Computed values

We ran r²SCAN on an O atom (bonded to 3 Zn at 1.87 to 1.96 Å) in amorphous In-Ga-Zn-O (In:Ga:Zn = 1:1:4) (non-defective cell, melt-quench realization 2) (remark: such values missed their lab check; a learned potential made the glass) and found that its ¹⁷O quadrupole coupling constant (C_Q) is 3.21 MHz and its electric field gradient asymmetry parameter is 0.86.

We ran LAK on r2SCAN geometries on an O atom (bonded to 1 In, 1 Ga and 1 Zn; 3.72 Å from the defect) at an O vacancy holding two H (charge +2; as one H on metal and a hydroxyl; the missing O was bonded to 1 In, 1 Ga and 1 Zn; nearest metals Ga at 1.8 Å, In at 2.4 Å, Zn at 2.5 Å, Zn at 3.0 Å and Ga at 3.6 Å) in InGaZnO$_4$ with an amorphous structure (remark: such values missed their lab check; a learned potential made the glass) and found that its ¹⁷O quadrupole coupling constant (C_Q) is 4.00 MHz.

We ran HSE06 on r2SCAN geometries on an O atom (bonded to 2 In and 2 Zn; 3.76 Å from the defect) at an O vacancy (charge 0; the missing O was bonded to 1 In and 3 Zn; nearest metals In at 1.5 Å, Zn at 1.7 Å, Zn at 2.4 Å, Zn at 2.4 Å and In at 3.4 Å) in non-crystalline In-Zn oxide of metal composition In:Zn = 1:1 (remark: such values missed their lab check; a learned potential made the glass) and found that its ¹⁷O quadrupole coupling constant (C_Q) is 3.55 MHz.

When an O atom (bonded to 1 In and 2 Ga; 2.86 Å from the defect) at an O vacancy holding one H (charge +1; as H on metal; the missing O was bonded to 1 In, 1 Ga and 2 Zn; nearest metals Zn at 2.0 Å, Zn at 2.0 Å, In at 2.5 Å, Ga at 2.9 Å and Ga at 3.2 Å) in amorphous In-Ga-Zn oxide (In:Ga:Zn = 3:1:2) is calculated with r²SCAN (remark: such values missed their lab check; a learned potential made the glass), the ¹⁷O quadrupole coupling constant (C_Q) is 4.96 MHz and the electric field gradient asymmetry parameter is 0.60.

When an O atom (bonded to 3 Ga; 3.17 Å from the defect) at an O vacancy holding one H (charge +1; as H on metal; the missing O was bonded to 3 Ga; nearest metals Ga at 1.7 Å, Ga at 2.5 Å, Ga at 2.6 Å, Ga at 3.6 Å and Ga at 3.6 Å) in amorphous Ga2O3 is calculated with r²SCAN (remark: such values missed their lab check; a learned potential made the glass; includes a lasting rearrangement of the glass), the ¹⁷O quadrupole coupling constant (C_Q) is -5.91 MHz and the electric field gradient asymmetry parameter is 0.69.

When an O atom (bonded to 4 In; 2.96 Å from the defect) at an O vacancy holding two H (charge 0; as two H on metals; the missing O was bonded to 4 In; nearest metals In at 2.1 Å, In at 2.2 Å, In at 2.3 Å, In at 2.3 Å and In at 3.4 Å) in amorphous In-Ga-Zn-O (In:Ga:Zn = 10:1:1) is calculated with LAK on r2SCAN geometries (remark: such values missed their lab check; a learned potential made the glass), the ¹⁷O quadrupole coupling constant (C_Q) is 1.09 MHz.

When an O atom (bonded to 1 In, 1 Ga and 1 Zn; 2.85 Å from the defect) at an O vacancy holding one H (charge -1; as H on metal; the missing O was bonded to 2 Ga and 1 Zn; nearest metals Ga at 1.6 Å, Zn at 2.0 Å, In at 3.0 Å, Zn at 3.2 Å and Zn at 3.4 Å) in amorphous In-Ga-Zn-O (In:Ga:Zn = 1:1:2) is calculated with HSE06 on r2SCAN geometries (remark: such values missed their lab check; a learned potential made the glass; it may ionize in a larger cell; metals trap two of the electrons, and in HSE06 such forms are almost never as stable as charge +1; includes a lasting rearrangement of the glass), the ¹⁷O quadrupole coupling constant (C_Q) is 5.84 MHz.

When an O atom (bonded to 2 In and 1 Ga; 3.71 Å from the defect) at interstitial H (charge +1; as a hydroxyl; nearest metals In at 2.7 Å, Ga at 2.9 Å, In at 2.9 Å, Ga at 3.2 Å and Ga at 3.3 Å) in amorphous In-Ga-Zn-O (In:Ga:Zn = 1:2:1) is calculated with LAK on r2SCAN geometries (remark: such values missed their lab check; a learned potential made the glass; includes a lasting rearrangement of the glass), the ¹⁷O quadrupole coupling constant (C_Q) is 3.41 MHz.